Simulation summary

According to r2SCAN+D3, BaZn2Sb2 in Pnma has a volume of 27.3 Å³ per atom.

At the r2SCAN level, Na2MnIrO6 in R3 shows a volume of 11.8 Å³ per atom.

According to PBE, NaInSnS4 in P2/m has a volume of 24.6 Å³ per atom.

According to r2SCAN, Mn2ScMoO6 in R3 has a volume of 11.3 Å³ per atom.

At the r2SCAN level, NaCuMn2F8 in P-1 shows a volume of 12.3 Å³ per atom.

According to r2SCAN, TiNb in Pm-3m has a volume of 17.7 Å³ per atom.

At the r2SCAN level, NaSrCo2F7 in Imma shows a volume of 13.3 Å³ per atom.

At the r2SCAN+U level, CePr2I2Br5 in I4/mmm shows a volume of 32.7 Å³ per atom.